Computed values

With DFT-HSE06, we obtain for CdHg₃SSeTe₂ [Amm2] an energy relative to the composition-weighted average of Hg₄SSeTe₂ and Cd₄SSeTe₂ in their Amm2 forms of -3.532 meV/atom.